## O-site vacancy in amorphous quaternary In–Ga–Zn–O, In:Ga:Zn = 1:1:4, 156-atom sample no. 4
HSE06 + transition-state theory with r2SCAN prefactors results
remark: a learned potential made the glass; not checked against measurements; corrected for the glass's own relaxation
common logarithm of the defect's effective diffusion coefficient in cm² s⁻¹, 100 °C, EF = EC, trapping at charge 0 included: -20.3
common logarithm of the defect's effective diffusion coefficient in cm² s⁻¹, 200 °C, EF = EC, trapping at charge 0 included: -16.4

## O-site vacancy in amorphous quaternary In–Ga–Zn–O, In:Ga:Zn = 2:1:2, mean over samples
HISS + transition-state theory with r2SCAN prefactors results
remark: a learned potential made the glass; not checked against measurements
log10 D (cm²/s) at 100 °C, q = +2: -23.3

## H_i in a-In-Ga-Zn-O (In:Ga:Zn = 1:2:1), mean over samples
r2SCAN + transition-state theory results
remark: a learned potential made the glass; the activation energy is too high, to judge by measurements
log10 D (cm²/s) at 100 °C, q = +1: -18.0
log10 D (cm²/s) at 200 °C, q = +1: -14.5
log10 D (cm²/s) at 300 °C, q = +1: -12.2
log10 D (cm²/s) at 400 °C, q = +1: -10.7

## interstitial H in amorphous Sn-Zn oxide (Sn:Zn = 1:2), mean over samples
HSE06 + transition-state theory with r2SCAN prefactors results
remark: a learned potential made the glass; the activation energy is too high, to judge by measurements on In-Ga-Zn oxides
common logarithm of the defect's effective diffusion coefficient in cm² s⁻¹, 100 °C, EF = EC, trapping at charge -1 included: -16.6
common logarithm of the defect's effective diffusion coefficient in cm² s⁻¹, 200 °C, EF = EC, trapping at charge -1 included: -13.4
common logarithm of the defect's effective diffusion coefficient in cm² s⁻¹, 300 °C, EF = EC, trapping at charge -1 included: -11.4
common logarithm of the defect's effective diffusion coefficient in cm² s⁻¹, 400 °C, EF = EC, trapping at charge -1 included: -9.9

## an O vacancy in amorphous In-Ga-Zn oxide (In:Ga:Zn = 1:4:1), 174-atom sample no. 6
HSE06 + transition-state theory with r2SCAN prefactors results
remark: a learned potential made the glass; not checked against measurements; corrected for the glass's own relaxation
log10 D (cm²/s) at 100 °C, q = +2: -24.1

## H interstitial defect in a low-density amorphous InGaZnO₄ network (5.24 g cm⁻³), 168-atom sample no. 1
r2SCAN + transition-state theory results
remark: a learned potential made the glass; the activation energy is too high, to judge by measurements
common logarithm of the defect's effective diffusion coefficient in cm² s⁻¹, 100 °C, EF = EC, trapping at charge -1 included: -18.0
common logarithm of the defect's effective diffusion coefficient in cm² s⁻¹, 200 °C, EF = EC, trapping at charge -1 included: -14.6
common logarithm of the defect's effective diffusion coefficient in cm² s⁻¹, 300 °C, EF = EC, trapping at charge -1 included: -12.3
common logarithm of the defect's effective diffusion coefficient in cm² s⁻¹, 400 °C, EF = EC, trapping at charge -1 included: -10.7

## H_i in a-In-Ga-Zn-O (In:Ga:Zn = 2:1:3), 162-atom sample no. 3
DD-PBE0 + transition-state theory with r2SCAN prefactors results
remark: a learned potential made the glass; the activation energy is too high, to judge by measurements
log10 D (cm²/s) at 100 °C, q = +1: -16.7
log10 D (cm²/s) at 200 °C, q = +1: -13.4
log10 D (cm²/s) at 300 °C, q = +1: -11.2
log10 D (cm²/s) at 400 °C, q = +1: -9.7

## H_i in a-In-Si-Zn-O (In:Si:Zn = 3:1:2), 145-atom sample no. 5
HISS + transition-state theory with r2SCAN prefactors results
remark: a learned potential made the glass; the activation energy is too high, to judge by measurements on In-Ga-Zn oxides
common logarithm of the defect's effective diffusion coefficient in cm² s⁻¹, 100 °C, EF = EC, trapping at charge -1 included: -17.7
common logarithm of the defect's effective diffusion coefficient in cm² s⁻¹, 200 °C, EF = EC, trapping at charge -1 included: -14.2
common logarithm of the defect's effective diffusion coefficient in cm² s⁻¹, 300 °C, EF = EC, trapping at charge -1 included: -11.9
common logarithm of the defect's effective diffusion coefficient in cm² s⁻¹, 400 °C, EF = EC, trapping at charge -1 included: -10.3